| crystal | space group | case | method | remark | result |
|---|---|---|---|---|---|
| AlGaIn₄Sb₆ | Pmm2 | Mg_{In} (site 2 of 4), 1 out of 8 | DFT-HSE06 | doubtful | substitution energy -0.62 eV |
| Ag4Hg2Sn2SeS7 | P1 | - | DFT-HSE06 | - | calculated band gap 1.02 eV |